[PET-OMAD-S (machine-learned potential)] Sr3Pb3N2Bi2 [P-6m2, no. 187], 1/1 SL: shear modulus (Hill average) = 17.60 GPa, Young's modulus (Hill average) = 45.50 GPa, highest zone-centre vibration of the computed cell = 484.0 cm⁻¹, Poisson's ratio (Hill average) = 0.293, longitudinal speed of sound in a polycrystal = 2.696 km/s, transverse speed of sound in a polycrystal = 1.459 km/s
[PET-OMat-S (machine-learned potential)] Co8Fe2WNb [P-4m2, no. 115], 1/1 SL: shear modulus (Hill average) = 72.24 GPa, Young's modulus (Hill average) = 189.9 GPa, Poisson's ratio (Hill average) = 0.314, longitudinal speed of sound in a polycrystal = 5.178 km/s, transverse speed of sound in a polycrystal = 2.694 km/s, elastic Debye temperature = 392.5 K
[GGA-PBEsol] ordered Sr0.5Ca0.5GeO3 [Pmma, no. 51], 2/2 SL: shear modulus (Hill average) = 125.5 GPa, Young's modulus (Hill average) = 307.5 GPa, Poisson's ratio (Hill average) = 0.225, longitudinal speed of sound in a polycrystal = 7.867 km/s, transverse speed of sound in a polycrystal = 4.687 km/s, elastic Debye temperature = 700.6 K
[SevenNet-0 (machine-learned potential)] GaNi2Ba [R-3m, no. 166]: shear modulus (Hill average) = 21.55 GPa, Young's modulus (Hill average) = 56.73 GPa, elastic constant C11 = 118.1 GPa, elastic constant C12 = 48.35 GPa, elastic constant C13 = 24.80 GPa, elastic constant C33 = 63.26 GPa
[PET-OMat-S (machine-learned potential)] Al2ZnAg4Mn [P4/mmm, no. 123]: shear modulus (Hill average) = 26.37 GPa, Young's modulus (Hill average) = 72.26 GPa, elastic constant C11 = 133.5 GPa, elastic constant C12 = 59.75 GPa, elastic constant C13 = 87.85 GPa, elastic constant C33 = 96.93 GPa
[GFN1-xTB (tight binding)] rock-salt InP [Fm-3m]: shear modulus (Hill average) = 50.69 GPa, Young's modulus (Hill average) = 130.1 GPa, elastic constant C11 = 264.7 GPa, elastic constant C12 = 17.84 GPa, elastic constant C44 = 25.16 GPa, Poisson's ratio (Hill average) = 0.283 [measured: InP (F-43m): shear modulus 34 GPa, Young's modulus 86 GPa; InP (zincblende, F-43m): Poisson's ratio 0.369 (300 K, stress and strain within {111} plane; derived from measured elastic constants, ultrasonic wave velocity)]
[PET-OMat-S (machine-learned potential)] AuAgCe2Ge2 [P3m1, no. 156], 1/1 SL: shear modulus (Hill average) = 37.10 GPa, Young's modulus (Hill average) = 94.25 GPa, highest zone-centre vibration of the computed cell = 192.9 cm⁻¹, Poisson's ratio (Hill average) = 0.270, longitudinal speed of sound in a polycrystal = 3.664 km/s, transverse speed of sound in a polycrystal = 2.056 km/s
[SevenNet-l3i5+D3(BJ) (machine-learned potential)] ordered InAl0.5Ga0.5Se3 [R3m, no. 160], 1/1 SL: shear modulus (Hill average) = 14.54 GPa, Young's modulus (Hill average) = 38.23 GPa, elastic constant C11 = 78.18 GPa, elastic constant C12 = 32.23 GPa, elastic constant C13 = 17.58 GPa, elastic constant C33 = 40.45 GPa
[PET-OMAD-S (machine-learned potential)] InAuAg2 [P3m1, no. 156]: shear modulus (Hill average) = 25.05 GPa, Young's modulus (Hill average) = 69.37 GPa, elastic constant C11 = 120.2 GPa, elastic constant C12 = 86.02 GPa, elastic constant C13 = 85.67 GPa, elastic constant C33 = 152.1 GPa
[PET-OMAD-S (machine-learned potential)] InPdV2Nb2 [Cmmm, no. 65], 1/1 SL: shear modulus (Hill average) = 43.57 GPa, Young's modulus (Hill average) = 119.7 GPa, highest zone-centre vibration of the computed cell = 227.7 cm⁻¹, Poisson's ratio (Hill average) = 0.374, longitudinal speed of sound in a polycrystal = 4.949 km/s, transverse speed of sound in a polycrystal = 2.223 km/s
[PET-OMat-S (machine-learned potential)] Ru2MnSb [P4/mmm, no. 123]: shear modulus (Hill average) = 90.25 GPa, Young's modulus (Hill average) = 234.0 GPa, elastic constant C11 = 320.0 GPa, elastic constant C12 = 98.00 GPa, elastic constant C13 = 151.4 GPa, elastic constant C33 = 285.1 GPa
[HSE] CuSrP [P-6m2, no. 187]: shear modulus (Hill average) = 47.93 GPa, Young's modulus (Hill average) = 116.3 GPa, elastic constant C11 = 160.1 GPa, elastic constant C12 = 39.26 GPa, elastic constant C13 = 24.13 GPa, elastic constant C33 = 121.8 GPa
[SevenNet-l3i5 (machine-learned potential)] Pt2InGaSi2 [P-4m2], 1 + 1 superlattice: shear modulus (Hill average) = 11.10 GPa, Young's modulus (Hill average) = 32.10 GPa, highest zone-centre vibration of the computed cell = 272.1 cm⁻¹, Poisson's ratio (Hill average) = 0.446, longitudinal speed of sound in a polycrystal = 3.452 km/s, transverse speed of sound in a polycrystal = 1.077 km/s
[MACE-MPA-0 (machine-learned potential)] BiIn2CuPd [P3m1, no. 156]: shear modulus (Hill average) = 12.99 GPa, Young's modulus (Hill average) = 36.51 GPa, elastic constant C11 = 87.25 GPa, elastic constant C12 = 63.18 GPa, elastic constant C13 = 52.12 GPa, elastic constant C33 = 75.31 GPa
[MACE-MPA-0 (machine-learned potential)] LiBS2 [I-42d, no. 122]: shear modulus (Hill average) = 39.09 GPa, Young's modulus (Hill average) = 100.8 GPa, elastic constant C11 = 140.9 GPa, elastic constant C12 = 44.38 GPa, elastic constant C13 = 63.54 GPa, elastic constant C33 = 97.51 GPa
[MACE-MPA-0 (machine-learned potential)] Zn2Ru2Cr [I4/mmm, no. 139]: shear modulus (Hill average) = 70.92 GPa, Young's modulus (Hill average) = 185.5 GPa, elastic constant C11 = 246.4 GPa, elastic constant C12 = 115.2 GPa, elastic constant C13 = 140.8 GPa, elastic constant C33 = 174.9 GPa